Simulation summary

When Cu1 Sb1 Se3 Sn1 (0 1 0) in P2_1/m (6.0 Å thick film) is calculated with r²SCAN (remark: doubtful: it includes the strain energy of another functional's geometry), the specific surface energy is 0.30 J/m^2.
When zinc replacing gallium (Zn(Ga)) in Bi1 Ga2 Sr5 in Fmmm (substitution level 1/8) is calculated with vdW-DF3-opt1 (remark: doubtful: it includes the strain energy of another functional's geometry), the energy of substitution is 0.56 eV.
When Co8 W1 (0 0 1) in I4/mmm (3.5 Å thick film) is calculated with GGA-PBEsol, the specific surface energy is 3.11 J/m^2.
When Al6 Co1 Ga2 (0 0 1) in Immm (6.2 Å thick film) is calculated with r²SCAN+rVV10, the work function Φ is 4.51 eV.
When Cu2 Ni1 Zn3 (1 1 0) in P4/mmm (7.5 Å thick film) is calculated with MS1 (remark: doubtful), the average DOS within approximately ±0.2 eV of the Fermi level is 0.475 states/eV per atom.
When As3 P2 Sb1 Sc6 in C2/m is calculated with PET-OMat-S (machine-learned potential), the average volume per atom is 20.8 Å^3/atom.
When the (001) surface of PdAu3Sn6 in P21/c (4.8 Å film) is calculated with HSE, the work function Φ is 4.51 eV.
We ran r²SCAN-L on arsenic replacing antimony (As(Sb)) in Ga2 Sb1 Y1 in P4/mmm (substitution level 1/8) and found that its average DOS within approximately ±0.4 eV of the Fermi level is 0.377 states/eV per atom.
When a sheet of HfSnSe4 is calculated with HSE, the ionization energy is 6.44 eV.
When Pd substituting for Pt in Pt3Bi2Se2 in I213 (1 in 12) is calculated with r²SCAN+SOC (remark: doubtful: it includes the strain energy of another functional's geometry), the energy of substitution is -0.27 eV.
When Pb6 S1 Te5 (10-10) in P-3m1 (3.9 Å thick film) is calculated with HSE, the E_vac − E_CBM is 3.95 eV.
We ran SOGGA11 on Al3 Co1 Ni4 in Cmmm (remark: doubtful: it includes the strain energy of another functional's geometry) and found that its energy of mixing ΔE_mix (reference states: Co5Al3 and Ni5Al3, both in space group Cmmm) is 19.31 meV/atom.
We ran GGA-PBEsol on the (100) surface of V4Ru4Ni5 in I4/m (9.2 Å film) and found that its average DOS within approximately ±0.2 eV of the Fermi level is 0.982 states/eV per atom.
When Cu1 Ge2 Sr1 Zn1 (1 0 0) in P4/nmm (6.4 Å thick film) is calculated with HSE, the work function Φ is 3.89 eV.
When Cr1 Mg5 O18 Si6 in P-1 (middle pair) is calculated with GGA-PBEsol, the total spin magnetic moment of the cell is 8 Bohr magnetons and the largest on-site spin moment is 3.195 Bohr magnetons.
We ran GGA-PBEsol on ordered Al0.2In0.2Ga0.6P in Cm and found that its ΔEf is -0.39 eV atom⁻¹.